At the PBEsol on rescaled r²SCAN geometries level, a freestanding 3.96-nm-thick (110)-oriented thin film of tetragonal Al2Cu (I4/mcm) (37 atomic layers, both faces Al-terminated and cut 1.35 Å above the next Al layer, 300 K, current along [001]) (remark: not checked against measurements) shows a ballistic conductance per width of 44.2 G₀/nm, a ballistic conductance per cross-sectional area of 0.864 ×10¹⁵ S/m², a ratio to the bulk's ballistic conductance per area of 0.756 and a ratio to the bulk's conductivity (at the same constant relaxation time) of 0.637.
At the PBEsol on rescaled r²SCAN geometries level, a freestanding 0.22-nm-thick (111)-oriented thin film of cubic Ir (Fm-3m) (1 atomic layer, 300 K, current along [10-1]) (remark: not checked against measurements; the relaxation wasn't fully converged) shows a ballistic conductance per width (Fermi level shifted by -0.2 eV) of 11.0 G₀/nm, a ballistic conductance per width (Fermi level shifted by -0.1 eV) of 10.8 G₀/nm, a ballistic conductance per width (Fermi level shifted by +0.1 eV) of 10.1 G₀/nm and a ballistic conductance per width (Fermi level shifted by +0.2 eV) of 8.81 G₀/nm.
At the PBEsol on rescaled r²SCAN geometries level, a freestanding 1.32-nm-thick (111)-oriented thin film of cubic Rh (Fm-3m) (6 atomic layers, 300 K, current along [10-1]) (remark: not checked against measurements; functionals differ widely on its moments) shows a ballistic conductance per width of 32.4 G₀/nm, a ballistic conductance per cross-sectional area of 1.92 ×10¹⁵ S/m², a ratio to the bulk's ballistic conductance per area of 0.824 and a ratio to the bulk's conductivity (at the same constant relaxation time) of 0.642.
According to PBEsol + non-self-consistent spin-orbit coupling on rescaled r²SCAN geometries, a freestanding 1.82-nm-thick (111)-oriented thin film of cubic AlIr (Pm-3m) (21 atomic layers, both faces Al-terminated, 300 K, current along [10-1]) (remark: not checked against measurements) has a ballistic conductance per width of 8.76 G₀/nm, a ballistic conductance per cross-sectional area of 0.374 ×10¹⁵ S/m², a ratio to the bulk's ballistic conductance per area of 1.22 and a ratio to the bulk's conductivity (at the same constant relaxation time) of 0.982.